Simulation summary

Compound, Space group, Method, Remark, Result
Sc₃Mg₄Al, Im3̄m, r²SCAN, -, "intermediate principal plasma energy normalized to the largest 1; solar absorptance of a flat surface 36 %; T_vis (daylight, 10 nm thick film) 30 %; plasmonic quality factor −ε1/ε2 at 633 nm 0.33; 633 nm reflectivity 56 %; polarised reflectance contrast ΔR at 633 nm 0 points"
Co2MnSn, Fm-3m, r²SCAN, -, "intermediate principal plasma energy normalized to the largest 1; solar absorptance of a flat surface 49 %; T_vis (daylight, 200 nm thick film) 0.00 %; plasmonic quality factor −ε1/ε2 at 555 nm 0.00; 555 nm reflectivity 49 %; polarised reflectance contrast ΔR at 555 nm 0 points"
PtInGe, P4/nmm, r²SCAN, -, "intermediate principal plasma energy normalized to the largest 1; solar absorptance of a flat surface 31 %; T_vis (daylight, 200 nm thick film) 0.00 %; plasmonic quality factor −ε1/ε2 at 555 nm 0.61; 555 nm reflectivity 60 %; polarised reflectance contrast ΔR at 555 nm 8 points"
CaPdBi, Pnma, r2SCAN+rVV10, -, "intermediate principal plasma energy normalized to the largest 0.79; solar absorptance of a flat surface 54 %; T_vis (daylight, 10 nm thick film) 37 %; plasmonic quality factor −ε1/ε2 at 633 nm 0.00; 633 nm reflectivity 34 %; polarised reflectance contrast ΔR at 633 nm 10 points"
Pt₂MnSi, Cmcm, r²SCAN, -, "intermediate principal plasma energy normalized to the largest 0.76; solar absorptance of a flat surface 49 %; T_vis (daylight, 10 nm thick film) 25 %; plasmonic quality factor −ε1/ε2 at 633 nm 0.00; 633 nm reflectivity 49 %; polarised reflectance contrast ΔR at 633 nm 11 points"
Y₄Ni₂InSi₄, C2/m, r²SCAN, -, intermediate principal plasma energy normalized to the largest 0.87; solar absorptance of a flat surface 49 %; plasmonic quality factor −ε1/ε2 at 1064 nm 0.00; 1064 nm reflectivity 54 %; polarised reflectance contrast ΔR at 1064 nm 6 points
Ti₅CN₄, R3̄m, r²SCAN, -, "intermediate principal plasma energy normalized to the largest 1; solar absorptance of a flat surface 34 %; T_vis (daylight, 10 nm thick film) 66 %; plasmonic quality factor −ε1/ε2 at 633 nm 1.17; 633 nm reflectivity 59 %; polarised reflectance contrast ΔR at 633 nm 9 points"
In2BiSb, I-42d, r2SCAN+rVV10, "only rough, in a semimetal", intermediate principal plasma energy normalized to the largest 0.98
CaAu₆Bi₂, P3m1, r2SCAN+rVV10, -, "intermediate principal plasma energy normalized to the largest 1; solar absorptance of a flat surface 41 %; T_vis (daylight, 10 nm thick film) 16 %; plasmonic quality factor −ε1/ε2 at 633 nm 0.00; 633 nm reflectivity 58 %; polarised reflectance contrast ΔR at 633 nm 2 points"
Ni4Al3Ge, R-3m, r²SCAN, -, "intermediate principal plasma energy normalized to the largest 1; solar absorptance of a flat surface 40 %; T_vis (daylight, 10 nm thick film) 27.9 %; plasmonic quality factor −ε1/ε2 at 555 nm 0.00; 555 nm reflectivity 47 %; polarised reflectance contrast ΔR at 555 nm 2 points"
La4Cu5Sb8, P4mm, r²SCAN, -, "intermediate principal plasma energy normalized to the largest 1; solar absorptance of a flat surface 47 %; T_vis (daylight, 10 nm thick film) 23 %; plasmonic quality factor −ε1/ε2 at 633 nm 0.00; 633 nm reflectivity 50 %; polarised reflectance contrast ΔR at 633 nm 0 points"
SrIrIn₄, Pmma, r²SCAN, -, "intermediate principal plasma energy normalized to the largest 0.73; solar absorptance of a flat surface 43 %; T_vis (daylight, 10 nm thick film) 15 %; plasmonic quality factor −ε1/ε2 at 633 nm 0.00; 633 nm reflectivity 61 %; polarised reflectance contrast ΔR at 633 nm 8 points"
Lu₄B₃C₄, C2/m, r²SCAN, -, "intermediate principal plasma energy normalized to the largest 0.90; solar absorptance of a flat surface 59 %; T_vis (daylight, 200 nm thick film) 0.00 %; plasmonic quality factor −ε1/ε2 at 555 nm 0.00; 555 nm reflectivity 32 %; polarised reflectance contrast ΔR at 555 nm 13 points"
Ca₃IrSi₃, Cmcm, r²SCAN, -, "intermediate principal plasma energy normalized to the largest 0.54; solar absorptance of a flat surface 54 %; T_vis (daylight, 10 nm thick film) 31 %; plasmonic quality factor −ε1/ε2 at 633 nm 0.00; 633 nm reflectivity 44 %; polarised reflectance contrast ΔR at 633 nm 16 points"
La₄Re₆O₁₉, I23, r²SCAN, "only rough, in a semimetal", intermediate principal plasma energy normalized to the largest 0.64
Li2Cu3, P-1, r²SCAN, -, intermediate principal plasma energy normalized to the largest 0.92; solar absorptance of a flat surface 25 %; plasmonic quality factor −ε1/ε2 at 1064 nm 1.60; 1064 nm reflectivity 84 %; polarised reflectance contrast ΔR at 1064 nm 19 points
Ta₄SiC₂, Cmcm, r²SCAN, -, "intermediate principal plasma energy normalized to the largest 0.87; solar absorptance of a flat surface 41 %; T_vis (daylight, 10 nm thick film) 19 %; plasmonic quality factor −ε1/ε2 at 633 nm 0.00; 633 nm reflectivity 56 %; polarised reflectance contrast ΔR at 633 nm 7 points"
Y₅Sb₃, P6₃/mcm, r²SCAN, -, "intermediate principal plasma energy normalized to the largest 0.65; solar absorptance of a flat surface 56 %; T_vis (daylight, 10 nm thick film) 41 %; plasmonic quality factor −ε1/ε2 at 633 nm 0.00; 633 nm reflectivity 40 %; polarised reflectance contrast ΔR at 633 nm 3 points"
Nb₂CS MAX phase, -, r²SCAN, -, "intermediate principal plasma energy normalized to the largest 1; solar absorptance of a flat surface 35 %; T_vis (daylight, 200 nm thick film) 0.00 %; plasmonic quality factor −ε1/ε2 at 555 nm 0.85; 555 nm reflectivity 64 %; polarised reflectance contrast ΔR at 555 nm 6 points"
CuAl2-type iron distannide, -, r²SCAN, -, "intermediate principal plasma energy normalized to the largest 1; solar absorptance of a flat surface 37 %; T_vis (daylight, 10 nm thick film) 9 %; plasmonic quality factor −ε1/ε2 at 633 nm 0.00; 633 nm reflectivity 63 %; polarised reflectance contrast ΔR at 633 nm 1 points"
Hf3TaRu4, P4/mmm, r²SCAN, -, "intermediate principal plasma energy normalized to the largest 1; solar absorptance of a flat surface 46 %; T_vis (daylight, 200 nm thick film) 0.00 %; plasmonic quality factor −ε1/ε2 at 555 nm 0.00; 555 nm reflectivity 49 %; polarised reflectance contrast ΔR at 555 nm 2 points"
SrLa₃Te₄, Cmmm, r2SCAN+rVV10, -, "intermediate principal plasma energy normalized to the largest 0.88; solar absorptance of a flat surface 59 %; T_vis (daylight, 10 nm thick film) 80 %; plasmonic quality factor −ε1/ε2 at 633 nm 0.00; 633 nm reflectivity 23 %; polarised reflectance contrast ΔR at 633 nm 4 points"
Nb₂AuAl₃, P4/mmm, r²SCAN, -, "intermediate principal plasma energy normalized to the largest 0.87; solar absorptance of a flat surface 37 %; T_vis (daylight, 10 nm thick film) 22 %; plasmonic quality factor −ε1/ε2 at 633 nm 0.13; 633 nm reflectivity 58 %; polarised reflectance contrast ΔR at 633 nm 4 points"
Sc₂Zr₃N₄, C2/m, r²SCAN, -, "intermediate principal plasma energy normalized to the largest 0.91; solar absorptance of a flat surface 44 %; T_vis (daylight, 10 nm thick film) 31 %; plasmonic quality factor −ε1/ε2 at 633 nm 0.27; 633 nm reflectivity 57 %; polarised reflectance contrast ΔR at 633 nm 18 points"
TaNbC2, R-3m, r²SCAN, -, "intermediate principal plasma energy normalized to the largest 1; solar absorptance of a flat surface 34 %; T_vis (daylight, 200 nm thick film) 0.00 %; plasmonic quality factor −ε1/ε2 at 555 nm 0.37; 555 nm reflectivity 48 %; polarised reflectance contrast ΔR at 555 nm 4 points"
SrCu₉Zn₂, I4₁/amd, r²SCAN, -, "intermediate principal plasma energy normalized to the largest 0.81; solar absorptance of a flat surface 21 %; T_vis (daylight, 10 nm thick film) 41 %; plasmonic quality factor −ε1/ε2 at 633 nm 2.30; 633 nm reflectivity 83 %; polarised reflectance contrast ΔR at 633 nm 3 points"
Zr₆Cu₇Zn₁₆, Fm3̄m, r²SCAN, -, "intermediate principal plasma energy normalized to the largest 1; solar absorptance of a flat surface 38 %; T_vis (daylight, 200 nm thick film) 0.00 %; plasmonic quality factor −ε1/ε2 at 555 nm 0.21; 555 nm reflectivity 57 %; polarised reflectance contrast ΔR at 555 nm 0 points"
Ba₈Ca₃Nb₅O₂₄, I4/mmm, r²SCAN, -, "intermediate principal plasma energy normalized to the largest 1; solar absorptance of a flat surface 87 %; T_vis (daylight, 10 nm thick film) 96 %; plasmonic quality factor −ε1/ε2 at 633 nm 0.00; 633 nm reflectivity 13 %; polarised reflectance contrast ΔR at 633 nm 1 points"
CsAu₃Ga₂, Pnma, r²SCAN, -, "intermediate principal plasma energy normalized to the largest 0.69; solar absorptance of a flat surface 42 %; T_vis (daylight, 10 nm thick film) 28 %; plasmonic quality factor −ε1/ε2 at 633 nm 0.13; 633 nm reflectivity 56 %; polarised reflectance contrast ΔR at 633 nm 19 points"
parkerite-type Rh₃Bi₂S₂, -, r²SCAN, -, "intermediate principal plasma energy normalized to the largest 0.85; solar absorptance of a flat surface 48 %; T_vis (daylight, 200 nm thick film) 0.00 %; plasmonic quality factor −ε1/ε2 at 555 nm 0.00; 555 nm reflectivity 51 %; polarised reflectance contrast ΔR at 555 nm 10 points"
γ-Cu₅Zn₈, -, r²SCAN, -, "intermediate principal plasma energy normalized to the largest 1; solar absorptance of a flat surface 30 %; T_vis (daylight, 10 nm thick film) 17.1 %; plasmonic quality factor −ε1/ε2 at 555 nm 0.47; 555 nm reflectivity 65 %; polarised reflectance contrast ΔR at 555 nm 0 points"
Sc₄AsSe₂, Cmcm, r²SCAN, -, "intermediate principal plasma energy normalized to the largest 0.90; solar absorptance of a flat surface 51 %; T_vis (daylight, 200 nm thick film) 0.00 %; plasmonic quality factor −ε1/ε2 at 555 nm 0.03; 555 nm reflectivity 42 %; polarised reflectance contrast ΔR at 555 nm 14 points"